Simulation summary

Nb2MoSe4Te2 in P3m1 | rVV10 | heat of formation -0.58 eV atom⁻¹
Ni2Co2PtAl5 in C2/m | r²SCAN (remark: doubtful: it includes the strain energy of another functional's geometry) | heat of formation -0.68 eV atom⁻¹
ScSnN in P-6m2 | PET-MAD-S 1.6 (machine-learned potential) | heat of formation -0.86 eV atom⁻¹
Ga7AlTeSe7 in P3m1 | r²SCAN (remark: doubtful: it includes the strain energy of another functional's geometry) | heat of formation -0.67 eV atom⁻¹
Tl3AsTe3 in R3m | PET-OMAD-S (machine-learned potential) | heat of formation -0.14 eV atom⁻¹
Mn2Co2Ni3 in Cmmm | SevenNet-0 (machine-learned potential) (remark: not the ground state) | heat of formation 0.08 eV atom⁻¹
HfTiSe2Te2 in C2/m | rev-vdW-DF2 | heat of formation -1.00 eV atom⁻¹
AgSn in Pm-3m | GGA-PBEsol | heat of formation 0.07 eV atom⁻¹
RuPtAgAl in F-43m | MACE-MPA-0 (machine-learned potential) | heat of formation -0.04 eV atom⁻¹
C8H6I4 in P-1 | LDA (remark: doubtful: it includes the strain energy of another functional's geometry) | heat of formation -0.04 eV atom⁻¹
BaSiF in R-3m | GGA-PBEsol | heat of formation -2.06 eV atom⁻¹
Hf2TiSe3Te3 in Cm | PET-MAD-S 1.6 (machine-learned potential) (remark: doubtful: it includes the strain energy of another functional's geometry) | heat of formation -1.20 eV atom⁻¹
In4Sb3PS4 in Cm | r²SCAN (remark: doubtful: it includes the strain energy of another functional's geometry) | heat of formation -0.42 eV atom⁻¹
MnCo2Mg3 in P4/mmm | GGA-PBEsol | heat of formation 0.33 eV atom⁻¹
Eu2NiCuAs2 in P-6m2 | GGA-PBEsol | heat of formation -0.92 eV atom⁻¹
Rb2GeBr4 in I4/mmm | GGA-PBEsol | heat of formation -1.40 eV atom⁻¹
ScCuPb in P63mc | PET-OMat-S (machine-learned potential) | heat of formation -0.29 eV atom⁻¹
Hf3Mo2C3N2 in I4/mmm | r²SCAN | heat of formation -0.96 eV atom⁻¹
SnHfBr6 in C2/m | r²SCAN+D3(BJ) | heat of formation -1.49 eV atom⁻¹
Au2SnSb in Pmc21 | GGA-PBEsol | heat of formation -0.11 eV atom⁻¹
C10H10O4S2 in P-1 | GGA-PBEsol (remark: doubtful: it includes the strain energy of another functional's geometry) | heat of formation -0.37 eV atom⁻¹
Cu2InAlSSe3 in P1 | SCAN (remark: doubtful: it includes the strain energy of another functional's geometry) | heat of formation -0.66 eV atom⁻¹
InB2NSb2 in P3m1 | rMS-RPBEl | heat of formation 0.27 eV atom⁻¹
CaLaAg2Pb2 in P-3m1 | GGA-PBEsol | heat of formation -0.46 eV atom⁻¹